Simulation summary

r2SCAN predicts that a neutral O monovacancy in NbTi2O6 (space group P-31m, trigonal) (oxygen chemical potential at its upper limit) has a defect formation enthalpy ΔHf of 5.57 eV.
r2SCAN predicts that FeCu3S4 (space group P3m1, trigonal) has a net magnetic moment μ of 0.00 μ_B/atom.
the study of adsorption in HSE06+D4 (starting from r2SCAN's structures) gives a (010) slab of AlZnAsSe (space group Pmn2_1, orthorhombic) a S* adsorption energy ΔE_ads (hybrid DFT, HSE06+D4) of 0.76 eV.
r2SCAN gives LiCaAlF6 (space group P-31c) an E_form of -3.87 eV atom⁻¹.
HSE06 predicts that tetragonal samarium vanadate (space group I4_1/amd, tetragonal) (remark: 4f levels left out) has a calculated Eg^dir of 4.51 eV.
r2SCAN+rVV10 predicts that Pd2Cu5 (space group Cmmm) has a shear elastic modulus of 58 GPa and an E-modulus of 156 GPa.
r2SCAN gives a (0001) slab of La2CCl (space group R-3m, rhombohedral) a WF of 3.40 eV.
r2SCAN+rVV10 gives Nb3CoSe8 (space group P2/m, monoclinic) a maximum local magnetic moment of 1.75 μB, a magnetic polarization J of 0.04 T, a magnitude of the spin polarization at the Fermi level of 11 % and an energy gain of the FM state over the most stable alternative spin configuration of 178 meV per magnetic atom.
the study of a defect in DD-RSH-CAM (in r2SCAN's lattice) gives interstitial Pd in CuAu-ordered Ga2AsP (space group P-4m2) a donor level below the CBM (DD-RSH-CAM) of 1.76 eV and a min(ET − EV, EC − ET) for the deepest defect level in DD-RSH-CAM of 0.15 eV.
the study of a defect (r2SCAN, against HSE06's band edges, with one trapped carrier's self-interaction removed) predicts that Sb replacing Zr in Ti2ZrPb3O9 (space group Pmm2, orthorhombic) has a defect formation energy (DFE) with EF at the center of the band gap, under defect-favoring growth conditions of -0.29 eV.
r2SCAN+rVV10 predicts that TiGeO4 (space group Cmmm, orthorhombic) has an average volume per atom of 9.8 Å^3/atom.
HSE06 gives chalcopyrite ZnSiAs2 (space group I-42d) a calculated bandgap of 1.78 eV. In experiments on it, the band gap is 1.7 eV (chalcopyrite, 298 K).